First-principles data

Formula & System & Functional & Remark & Result \\
\hline
Sn-doped polar orthorhombic HfO2 (Pca2₁) with Sn on 6.25% of cation sites & (111) film at +2% biaxial strain, one quasi-random Hf30Sn2O64 cell, uniform polarization reversal through the tetragonal structure & DFT (LDA) & not checked against measurements; the tetragonal structure is distorted & ferroelectric switching barrier 64.7 meV per formula unit; reaction energy of polarization switching, E_final − E_initial, without dopant rearrangement 4.2 meV per formula unit; Ps along c (ΔP/2) 50.1 μC/cm² \\
Y-substituted wurtzite AlN (33.3% cation-site substitution) & (0001) film at 0% biaxial strain, one quasi-random Al32Y16N48 cell, lowest unconstrained path found for polarization reversal in 48 formula units & DFT-PBEsol & not checked against measurements & ferroelectric switching barrier 29.4 meV per formula unit \\
polar orthorhombic (Pca21) ZrO2 with N on 1.56% of the anion sites and F on 1.56% of the anion sites & stress-free, Zr32O62NF cell, uniform polarization reversal through the tetragonal structure & DFT-r2SCAN & not checked against measurements & ferroelectric switching barrier 42.4 meV per formula unit; reaction energy of polarization switching, E_final − E_initial, without dopant rearrangement 2.3 meV per formula unit; Ps along c (ΔP/2) 50.0 μC/cm² \\
wz-AlN with Hf and compensating vacancies on 6.25% and 2.08% of the cation lattice sites, respectively & (0001) film at -1% biaxial strain, one quasi-random Al44Hf3N48 cell, uniform polarization reversal through the layered hexagonal structure & r2SCAN+rVV10 & not checked against measurements & ferroelectric switching barrier 423.9 meV per formula unit; reaction energy of polarization switching, E_final − E_initial, without dopant rearrangement 2.9 meV per formula unit; Ps along c (ΔP/2) 133.2 μC/cm² \\
La- and V-codoped o-HfO2 (Pca2₁), La at 9.38% and V at 9.38% of the cation sublattice & stress-free, one quasi-random Hf26La3V3O64 cell, uniform polarization reversal with oxygen crossing the cation planes, through Pbcm & HSE06 on r2SCAN+rVV10 geometries & not checked against measurements; the polar phase is strongly distorted & ferroelectric switching barrier 165.3 meV per formula unit \\
Li/Ta co-substituted wurtzite GaN with cation-site fractions of 16.7% Li and 16.7% Ta & stress-free, one quasi-random Ga32Li8Ta8N48 cell, lowest unconstrained path found for polarization reversal in 48 formula units & DFT (LDA) & not checked against measurements & ferroelectric switching barrier 68.2 meV per formula unit \\
polar orthorhombic (Pca21) ZrO2 with Al on 12.5% of the cation sites and compensating vacancies on 3.12% of the O sites, with the dopants filling adjacent cation planes in turn, normal to the polar phase's a axis & stress-free, Zr28Al4O62 cell, lowest unconstrained path found for polarization reversal in 32 formula units & r2SCAN+rVV10 & not checked against measurements; the polar phase is strongly distorted & ferroelectric switching barrier 41.5 meV per formula unit \\
polar orthorhombic (Pca21) Hf0.5Zr0.5O2 with Er on 6.25% of the cation sites and compensating vacancies on 1.56% of the O sites & (111) film at +2% biaxial strain, one quasi-random Hf15Zr15Er2O63 cell, uniform polarization reversal with the polar and spacer layers swapping roles & HSE06 on r2SCAN+rVV10 geometries & not checked against measurements & ferroelectric switching barrier 28.3 meV per formula unit \\
polar orthorhombic (Pca21) HfO2 with Be on 3.12% of the cation sites and compensating vacancies on 1.56% of the O sites & (001) film at 0% biaxial strain, one quasi-random Hf31BeO63 cell, uniform polarization reversal with the polar and spacer layers swapping roles & DFT-PBEsol & not checked against measurements & ferroelectric switching barrier 47.4 meV per formula unit; reaction energy of polarization switching, E_final − E_initial, without dopant rearrangement -2.4 meV per formula unit; Ps along c (ΔP/2) 47.6 μC/cm² \\
Ti-doped polar orthorhombic HfO2 (Pca2₁) with Ti on 12.5% of cation sites & (111) film at 0% biaxial strain, one quasi-random Hf28Ti4O64 cell, uniform polarization reversal with the polar and spacer layers swapping roles & DFT-PBEsol & not checked against measurements & ferroelectric switching barrier 57.2 meV per formula unit; reaction energy of polarization switching, E_final − E_initial, without dopant rearrangement -0.3 meV per formula unit; Ps along c (ΔP/2) 54.7 μC/cm² \\
wurtzite GaN with Zn on 12.5% of the cation sites and Ge on 12.5% of the cation sites & stress-free, one quasi-random Ga36Zn6Ge6N48 cell, lowest unconstrained path found for polarization reversal in 48 formula units & DFT-PBEsol & not checked against measurements & ferroelectric switching barrier 103.7 meV per formula unit \\
polar orthorhombic (Pca21) ZrO2 with N on 3.12% of the anion sites and Cl on 3.12% of the anion sites & stress-free, Zr32O60N2Cl2 cell, uniform polarization reversal with oxygen crossing the cation planes, through Pbcm & DFT (LDA) & not checked against measurements & ferroelectric switching barrier 113.6 meV per formula unit; reaction energy of polarization switching, E_final − E_initial, without dopant rearrangement 6.2 meV per formula unit; Ps along c (ΔP/2) 62.2 μC/cm² \\
Ce-doped polar orthorhombic Hf0.5Zr0.5O2 (Pca2₁) with Ce on 12.5% of cation sites & (001) film at 0% biaxial strain, one quasi-random Hf14Zr14Ce4O64 cell, uniform polarization reversal through the tetragonal structure & HSE06 on r2SCAN+rVV10 geometries & not checked against measurements & ferroelectric switching barrier 41.2 meV per formula unit \\
wurtzite GaN with Zn on 8.33% of the cation sites and Si on 8.33% of the cation sites & (0001) film at +2% biaxial strain, one quasi-random Ga40Zn4Si4N48 cell, lowest unconstrained path found for polarization reversal in 48 formula units & HSE06 on r2SCAN+rVV10 geometries & not checked against measurements & ferroelectric switching barrier 92.5 meV per formula unit \\
polar orthorhombic (Pca21) ZrO2 with Sc on 12.5% of the cation sites and compensating vacancies on 3.12% of the O sites & (111) film at 0% biaxial strain, one quasi-random Zr28Sc4O62 cell, uniform polarization reversal with oxygen crossing the cation planes, through Pbcm & r2SCAN+rVV10 & not checked against measurements; the polar phase is strongly distorted & ferroelectric switching barrier 166.5 meV per formula unit; reaction energy of polarization switching, E_final − E_initial, without dopant rearrangement 12.8 meV per formula unit; Ps along c (ΔP/2) 75.1 μC/cm²; spontaneous polarization along the film normal 43.6 μC/cm² \\
polar orthorhombic (Pca21) HfO2 with Sr on 6.25% of the cation sites and compensating vacancies on 3.12% of the O sites & (111) film at 0% biaxial strain, one quasi-random Hf30Sr2O62 cell, uniform polarization reversal through the tetragonal structure & DFT (LDA) & not checked against measurements; the tetragonal structure is distorted & ferroelectric switching barrier 67.8 meV per formula unit; reaction energy of polarization switching, E_final − E_initial, without dopant rearrangement 66.5 meV per formula unit; Ps along c (ΔP/2) 43.8 μC/cm² \\